Computed values

* orange HgI2 (P4_2/nmc, no. 137): r2SCAN+rVV10 electrons per atom (filled shells, Hg 5d) 10, band centre from the valence band top (filled shells, Hg 5d) -6.24 eV, electrons per atom (filled shells, I 5p) 5.4, band centre from the valence band top (filled shells, I 5p) -1.59 eV
* Na2ZnB6O11 (C2/c): r²SCAN gap slope with pressure 37.3 meV/GPa, calculated gap slope with log volume -2.20 eV, calculated least direct gap slope with log volume -2.89 eV, hydrostatic bulk modulus 58.9 GPa